DFT results

Formula; Case; Method; Remark; Mean bond distance between the zirconium atom and its first neighbours [angstrom]; Shortest nearest-neighbour bond length at the zirconium atom [angstrom]; Length of the longest bond between zirconium and its nearest neighbours [angstrom]; Displacement of the Zr atom from its ideal lattice site [angstrom]; ⟨dNN⟩ of the replaced atom in the pure host [angstrom]
rutile GeO2 (P42/mnm) with Zr on 2.08% of the Ge sites (7.5×10²⁰ cm⁻³); periodic array of neutral dopants, at the undoped r2SCAN lattice, site symmetry mmm; r²SCAN; not checked against measurements; 2.037; 2.036; 2.038; 0.00; 1.888